Within r2SCAN+rVV10, CoCp2 adsorbed on a free monolayer of MoS2 (molecular adsorption, coverage 0.72 nm⁻²) (remark: the gap nearly closes, so it's sensitive to the cell and method) is found to have a shortest nonbonded H···S distance between adsorbate H and surface S of 2.81 angstrom, a largest Co-C bond length change upon adsorption of -0.064 angstrom and a maximum change in C–C bond length upon adsorption of 0.022 angstrom.
H2O adsorbed on a free monolayer of WS2 (coverage 0.72 per nm², intact) was studied in r2SCAN+rVV10, where its shortest nonbonded H···S distance between adsorbate H and surface S equals 2.80 angstrom and its largest O-H bond length change upon adsorption equals 0.002 angstrom.